Computed values

SiHCl₃ on H-precovered Ru(0001) at one monolayer, H in fcc hollows, non-dissociative adsorption, θ = 0.99 nm⁻²
functional: r2SCAN+rVV10
nearest nonbonded approach of adsorbate Cl to surface Ru: 3.92 Å
largest-magnitude change in Si-Cl bond length on adsorption (signed): 0.001 Å
largest-magnitude change in Si-H bond length on adsorption (signed): 0.001 Å